First-principles data

WPd$_{2}$ (Immm); r2SCAN; bulk modulus B 262 GPa
Pb$_{3}$SrO$_{4}$ (Cmmm); PBEsol; bulk modulus B 98 GPa
GaAl4P5 (I-4m2); r2SCAN; bulk modulus B 91 GPa
Pb7Si (R3m); LDA; bulk modulus B 38 GPa
SrIrZn (P-6m2); HSE06; bulk modulus B 68 GPa
ordered Sn$_{0.5}$Ge$_{0.5}$Se$_{0.75}$Te$_{0.25}$ (Pm); rVV10; bulk modulus B 26 GPa
WCu$_{5}$ (R32); HSE06; bulk modulus B 152 GPa
Mg4RhCu (P4/mmm); PBEsol; bulk modulus B 65 GPa
Pd4Ni (I4/mmm); MACE-MPA-0 (machine-learned potential); bulk modulus B 156 GPa
ordered Mg$_{1.5}$Zn$_{0.5}$SiS$_{4}$ (R$\bar{3}$m); PBEsol; bulk modulus B 84 GPa
SrHgC$_{2}$O$_{6}$ (R$\bar{3}$); MACE-MPA-0 (machine-learned potential); bulk modulus B 71 GPa
Ca$_{2}$LaNbO$_{6}$ (R$\bar{3}$); PBEsol; bulk modulus B 130 GPa
Y$_{2}$ZrAg$_{3}$ (P$\bar{3}$m1); PET-OMat-S (machine-learned potential); bulk modulus B 72 GPa
ordered Cs$_{0.25}$K$_{0.5}$Li$_{0.25}$Cl (Cmmm); PBEsol; bulk modulus B 19 GPa
HfTaIr$_{4}$Zn$_{2}$ (P4/mmm); PBEsol; bulk modulus B 250 GPa
ScYInGa (P4mm); MACE-MPA-0 (machine-learned potential); bulk modulus B 60 GPa
MgAl$_{2}$Se$_{4}$ (I$\bar{4}$); PET-MAD-S 1.6 (machine-learned potential); bulk modulus B 38 GPa
AlTiTa (P4/nmm); PBEsol; bulk modulus B 135 GPa
Zr$_{3}$In (Pmmm); HSE06; bulk modulus B 96 GPa
HfZrW2Ge2 (I4mm); PET-OMAD-S (machine-learned potential); bulk modulus B 171 GPa
ordered Rb$_{0.5}$K$_{0.5}$CdCl$_{2}$Br (I4/mmm); PBEsol; bulk modulus B 33 GPa
BaRhAu2 (R-3m); MACE-MPA-0 (machine-learned potential); bulk modulus B 55 GPa
La$_{2}$CoGa (R3m); PBEsol; bulk modulus B 37 GPa
AlNb$_{2}$MoW$_{2}$ (C2/m); PBEsol; bulk modulus B 225 GPa